When Mo on one Ti site 2.2 Å below the TiN(100) surface is calculated with rev-vdW-DF2, the shortest Mo–Ti distance is 2.88 Å.